First-principles data

* all-amorphous Al2O3-on-InGaZnO4 stack, Al atom (bonded to 4 O at 1.74 to 1.81 Å; 3.0 Å from the defect's centre; 1.3 Å into the amorphous Al2O3 from the interface) at an O vacancy (charge +2; 2.0 Å into the amorphous Al2O3 from the interface) in a stack: PBEsol ΔSCF on HSE06 geometries (remark: atoms' shifts narrowly missed their lab check; one small model of the interface; includes a wider rearrangement of the stack; the frozen core made Al's shifts 12% off in test molecules; not converged with the cell's size) ΔBE(Al 2p) vs. the interior mean of defect-free amorphous Al2O3 0.51 eV, initial-state (IS) core-level shift ΔEIS of Al 2p, with the mean binding energy inside the defect-free amorphous Al2O3 taken as zero 0.56 eV
* amorphous In-Ga-Zn oxide (In:Ga:Zn = 1:2:1), In atom (neighbours O at 2.06, 2.09, 2.10, 2.13, 2.30 and 2.62 Å; nearest metal Ga at 2.95 Å; 4.78 Å from the defect) at an O vacancy (charge +1; the missing O was bonded to 1 In, 2 Ga and 1 Zn; nearest metals Ga at 1.8 Å, In at 1.9 Å, Ga at 2.1 Å, Zn at 2.5 Å and Zn at 3.5 Å): HSE06 on r2SCAN geometries (remark: not checked against measurements; a learned potential made the glass; this method's Ga and In couplings were 30 to 70% too small in two measured radicals; the isotropic part lacks core polarization; this form is never the stable one in HSE06) isotropic part of the ¹¹⁵In hyperfine tensor 26.3 MHz, ¹¹⁵In HFCC (smallest-magnitude principal component) 25.1 MHz, A_mid(¹¹⁵In) (hyperfine principal value of intermediate magnitude) 25.1 MHz, principal ¹¹⁵In hyperfine coupling constant of greatest magnitude 28.7 MHz
* Si(100)-(2×1) with H-Si-Si-H surface dimers (one H per dimer atom), bis(cyclopentadienyl)ruthenium adsorbed, supercell area of 1.18 nm²: r2SCAN+rVV10 Δμ per cell on adsorption (positive for positive end outward) 0.16 e Å, ZPE correction to the adsorption energy 0.01 eV, entropy change on adsorption (harmonic approximation, 250 °C, 1 bar) -159 J/(mol K)
* Zr-doped wurtzite AlN with Zr on 6.25% of cation sites and charge-compensating vacancies on 2.08% of cation sites, film orientation (0001), +2% biaxial strain, single quasi-random Al44Zr3N48 supercell, mono-domain: LDA (remark: the same calculation in r2SCAN+rVV10 missed its lab check) d33,f (clamped film, out-of-plane) 10.99 pm/V
* Sn at the (10-12)[1-210] symmetric tilt grain boundary of hcp Ru, Γ = 1/0.69 atoms/nm²: r²SCAN (remark: not checked against measurements) FS segregation energy with the solute in its most stable site on either fracture surface, substitutional site in bulk Ru as zero (negative = bound) -2.94 eV
* TaC (Fm-3m), dissolved Si, rich limits set by the pure elements or spontaneous vacancies, ignoring other compounds: PBEsol on r2SCAN geometries (remark: the same calculation in r2SCAN missed its lab check) Ta-rich equilibrium activation enthalpy of diffusion via V_C, with its most stable site as the zero of energy 4.16 eV, equilibrium activation energy for diffusion by the C vacancy mechanism, relative to its most stable site (C-rich limit) 5.45 eV
* indium gallium zinc oxide (ZnInGaO4) (R3m), indium-site lithium, modeled as ordered, 1 x 10^20 defects per cm^3 of charge -2, ignoring phonon scattering by free carriers, mean over all directions: HSE06 (partly with r2SCAN force constants) + T-matrix and Boltzmann transport (remark: the same calculation in r2SCAN missed its lab check on dopants that give free carriers; the defect's scattering is probably a little low; the real, disordered material conducts heat much less well; rough, as an atom is too loosely held to be harmonic) lattice thermal conductivity (LTC) at T = 200 K 30.4 W/(m K), lattice thermal conductivity (LTC) at T = 400 K 14.6 W/(m K), lattice thermal conductivity (LTC) at T = 600 K 9.69 W/(m K)
* polar orthorhombic (Pca21) ZrO2 with Sr on 3.12% of the cation sites and compensating vacancies on 1.56% of the O sites, (001) film, +1% biaxial strain, Zr31SrO63 SQS cell, homogeneous polarization switching via the tetragonal phase: HSE06 on r2SCAN+rVV10 geometries (remark: not checked against measurements; the tetragonal structure is distorted) barrier height for polarization switching 33.1 meV per formula unit
* a stack of α-In2Se3 (fourfold side down), α-In2Se3 (fourfold side down) and α-In2Se3 (fourfold side up) (bottom to top) in AbBcA BaAcB AcBbA stacking, sites lettered from the bottom, anions in capitals: r2SCAN+rVV10 (remark: not checked against measurements) lattice constant a (taken from the isolated layer and kept fixed) 4.028 Å, magnitude of the electrostatic potential step across a lone α-In2Se3 layer on this lattice 1.364 V
* Al2O3 (amorphous, 7.2 surface F per nm²), O atom (bonded to H and C; donating an H bond to F) of intact adsorbed acetic acid, adsorption density 0.90 nm⁻²: PBEsol ΔSCF on r2SCAN+rVV10 geometries (remark: not checked against measurements; one small patch, and a learned potential made the glass; the surface is metastable, as it has a lower form) binding-energy shift ΔEb of the O 1s photoemission peak, taking O attached to both H and C in gas-phase AcOH as zero 0.92 eV
* gas-phase ion-pair formation e⁻ + TeH(OEt) → TeH⁻ + OEt⁺ (rearranged) + e⁻: PBE0-D3(BJ)//ωB97X-D3(BJ) (remark: not checked against measurements) thermochemical threshold at 0 K 6.28 eV
* corundum-type gallium oxide, gallium-site boron, charge q = 0, with off-site relaxation of B, n_def = 1×10²⁰ cm⁻³, T = 300 K, relaxation-time approx.: r2SCAN + T-matrix and Boltzmann transport (remark: this method missed its lab check; the change in the bonds probably reaches beyond the atoms calculated) 50% accumulation frequency of the lattice thermal conductivity 2.4 THz, Λph at 50% cumulative κph 68 nm
* HCHO adsorbed on Si-terminated MnP-type RhSi(011) (axes b < a < c): rev-vdW-DF2 zero-point energy change on adsorption (ΔZPE) 0.09 eV, net charge of the adsorbed species by Bader analysis -0.91 e, adsorption-induced work function shift Δφ for a surface area of 1.58 nm² per adsorbate 0.10 eV, ω_max of the adsorbate (harmonic) 2991 1/cm
* the reaction SiClCH3* → SiCH3* + Cl* on Si-terminated TiSi(210) (axes b < c < a): harmonic transition-state theory on r2SCAN+rVV10//rev-vdW-DF2 (remark: the same calculation in rev-vdW-DF2 missed its lab check on barriers) decadic logarithm of the forward rate coefficient in s⁻¹ at 200 °C 10.0, decadic logarithm of the forward rate coefficient in s⁻¹ at 300 °C 10.5, decadic logarithm of the forward rate coefficient in s⁻¹ at 400 °C 10.8, log10 of the reverse rate coefficient in s⁻¹ per surface site at 300 °C, for unit coverages of the reacting species 12.2
* amorphous Si2N2O terminated with 1.7 NH2, 3.4 OH and 3.4 NH groups per nm², etch step (*NH)2(*O)SiF + HF(g) + H2O(g) → (*NH)2SiF2 + *OH + H2O(g) (HF breaking the Si-O back bond, with H2O as the proton's relay), initial-state bond distances at the Si site: 1.59 Å to F, 1.64 Å to O, 1.69 and 1.71 Å to N, with the 1.64 Å bond breaking, surface cell of 1.18 nm²: r2SCAN+rVV10 (remark: its edge-sharing tetrahedra may be unusually reactive; one patch of a glass that a learned potential made; one site of one small amorphous model; the surface is metastable, as it has a lower form) ZPE correction to the reaction energy (separated reactants → separated products) 0.09 eV
* beta-silicon nitride, silicon-site aluminum, net magnetization 1 μB (q = 0), 0 μB (q = -1): r²SCAN (remark: such values missed their lab check) effective phonon energy ħΩ in charge state 0, along the 0/-1 configuration coordinate 41 meV, E_rel (q = -1, from the q = 0 geometry) 0.43 eV, Huang–Rhys factor S for relaxation in charge state -1 from the geometry of charge state 0 4.7, effective phonon energy ħΩ in charge state -1, along the 0/-1 configuration coordinate 71 meV, emission FWHM at 0 K for electron capture in charge state 0 0.54 eV
* α-arsenic triselenide, selenium-site carbon, site 4e (2 × As, mean bond length 2.41 Å): r2SCAN+rVV10 with HSE06 band edges (remark: a lower state may be missing; such peaks were too low in GaN) PL peak position for radiative hole capture by the -2 charge state 1.01 eV
* bare TiN(100) slab, reaction EtOH → OEt* + H* (by O-H scission, with the H going to the surface's N; EtOH = ethanol), supercell area of 1.16 nm²: rev-vdW-DF2//r2SCAN+rVV10 (remark: not checked against measurements) ΔE_rxn (separated reactants → adsorbed products) -0.66 eV
* the aqueous cleavage of the Si-O bond of Si(CH2SiH3)(OH)2-OSiH3 (a cluster model of a low-k film or a silane's monolayer) by water, 3 further explicit waters, in pure water, associative path: ωB97M-V/C-PCM//B3LYP-D4 (remark: this method missed its lab check) Gibbs free energy of association of the separated reactants into the reactant complex at 25 °C 12.1 kJ/mol, G(adduct intermediate) − G(separated reactants) at 25 °C 108.2 kJ/mol, Gibbs free energy of the product complex relative to the separated reactants at 25 °C 29.9 kJ/mol
* KGa (Pnma), r2SCAN structure, axes b < c < a: LAK ballistic conductance per unit area across the (001) plane 0.0433 ×10¹⁵ S/m², ballistic conductance per unit area across the (100) plane 0.0377 ×10¹⁵ S/m², ballistic conductance per unit area across the (010) plane 0.257 ×10¹⁵ S/m², ballistic conductance per unit area across the (110) plane 0.235 ×10¹⁵ S/m², ballistic conductance per unit area across the (101) plane 0.0441 ×10¹⁵ S/m², ballistic conductance per unit area across the (011) plane 0.211 ×10¹⁵ S/m²
* amorphous In-Ga-Zn-O (In:Ga:Zn = 1:3:6), Zn atom (neighbours O at 1.92, 1.93 and 1.99 Å; H at 1.73 Å; nearest metal Zn at 2.88 Å; 1.73 Å from the defect) at interstitial H (charge 0; as H on metal; nearest metals Zn at 1.7 Å, Zn at 1.7 Å, Zn at 2.8 Å, Zn at 3.0 Å and Zn at 3.1 Å): r²SCAN (remark: a learned potential made the glass; the structure isn't a minimum in HSE06; the isotropic part lacks core polarization; this form is never the stable one in HSE06) a_iso(⁶⁷Zn) -24.7 MHz, smallest-magnitude principal component of the zinc-67 hyperfine interaction -14.0 MHz, intermediate-magnitude principal component of the zinc-67 hyperfine interaction -28.3 MHz, largest-magnitude principal value of the ⁶⁷Zn hyperfine tensor -31.8 MHz
* H-covered Ge(111), reaction GeH3(g) + H* → GeH4(g) (abstraction by a radical) at a surface Ge atom, surface supercell of 1.25 nm²: HSE06-D3(BJ)//r2SCAN+rVV10 with a CCSD(T) cluster correction (remark: r2SCAN+rVV10 missed its lab check on barriers) activation barrier from the adsorbed state 0.29 eV, ΔE‡ measured from the infinitely separated reactants 0.07 eV, backward barrier from the adsorbed products 0.83 eV, overall reaction barrier, maximum energy rise from any state to a subsequent state, including product desorption 0.29 eV
* O_i (intralayer) in free-standing monolayer 2H-MoS2: dielectric-dependent range-separated hybrid r2SCAN (remark: the same atoms are lower as another defect; a charge is only barely stable; such values missed their lab check) ε(0/-) − Ev 2.73 eV, Ec − ε(0/-) 0.02 eV, position of the 0/-1 defect transition level relative to E_vac -3.93 eV
* As dangling bond with one As, one Ga and one In back-bond near the Al2O3/As-terminated In0.5Ga0.5As(001) interface, 1.3 Å into the In0.5Ga0.5As from interface 1, the upper As-terminated (001) face of In0.5Ga0.5As against Al2O3, total charge 0, reaction: As-H + H2O → As-OH + H2: RPBE (remark: one path at one site in one model; an end point may not be fully relaxed; the path dips below its end; not checked against measurements) energy of the final configuration relative to an isolated uncharged passivated centre and one H2O molecule in vacuum 0.54 eV
* the reaction CHCCH* → CHC* + CH* on Ni/Si-terminated NiSi(111) precovered with 10.4 Si per nm², 1.16 nm² cell: r2SCAN+rVV10//rev-vdW-DF2 (remark: not checked against measurements; the surface itself rearranges) energy change of the surface reaction, each species adsorbed on its own -0.44 eV
* gas-phase dissociative electron attachment e⁻ + Li(allyl) → Li⁻ + allyl: B2GP-PLYP-D3(BJ)//ωB97X-D3(BJ) (remark: not checked against measurements) thermochemical threshold at 0 K 1.69 eV
* gas-phase dissociative electron attachment e⁻ + SbEt → Sb⁻ + C2H5: PBE0-D3(BJ)//ωB97X-D3(BJ) (remark: not checked against measurements) thermochemical threshold at 0 K 0.88 eV
* step in which adsorbed CoCl2 and adsorbed Al react to give adsorbed AlCl and adsorbed CoCl on Co(0001): optB88-vdW//rev-vdW-DF2 (remark: the same calculation in rev-vdW-DF2 missed its lab check; the saddle has no imaginary mode on a rigid slab; the saddle is only one stage's, and another may be higher; DFT didn't follow the whole path) activation energy relative to the separately adsorbed reactants 0.07 eV
* Al(CH3)I2* dissociation into AlI2* and CH3* on Cu(111): harmonic transition-state theory on RPBE//rev-vdW-DF2 decadic logarithm of the forward rate coefficient in s⁻¹ at 200 °C -0.4, decadic logarithm of the forward rate coefficient in s⁻¹ at 300 °C 1.7, decadic logarithm of the forward rate coefficient in s⁻¹ at 400 °C 3.3, log10 of the reverse rate coefficient in s⁻¹ per surface site at 300 °C, for unit coverages of the reacting species 10.4, log₁₀ of the surface reaction probability per collision from the gas phase at 300 °C -8.3
* pristine monoclinic ZrO2(-111), Cl atom (bonded to 2 Zr of the surface) of reacted AlCl3 (split into AlCl2 (on O and Zr) and Cl (on Zr)), adsorption density 0.75 nm⁻²: r2SCAN ΔSCF on r2SCAN+rVV10 geometries (remark: not checked against measurements; other products may be lower) Cl 2p3/2 XPS chemical shift referenced to the Cl atom bonded to Al in the free AlCl3 molecule -3.17 eV, initial-state contribution to the Cl 2p3/2 core-level shift relative to Cl bonded to Al in gas-phase AlCl3 -1.27 eV, Cl 2p3/2 BE shift due to final-state effects, referenced to Cl bound to Al in AlCl3 vapor -1.90 eV
* aluminum antimonide (AlSb), tantalum interstitial defect: r2SCAN+rVV10 nearest-neighbor Ta-Al distance (charge state +1) 2.65 Å, nearest-neighbor Ta-Al distance (charge state -1) 2.63 Å
* lanthanum- and chlorine-doped tetragonal ZrO2 (space group P42/nmc) with La on 3.12% of the cation sites and Cl on 1.56% of the anion sites, 0 GPa, Zr31LaO63Cl quasirandom supercell, single configuration: r2SCAN+rVV10 (remark: the tetragonal cell is distorted, and is tetragonal only on average) Bader charge of La (average) 2.15 e, Bader charge of Zr (average) 2.69 e, Bader charge of O (average) -1.35 e, Bader charge of Cl (average) -0.71 e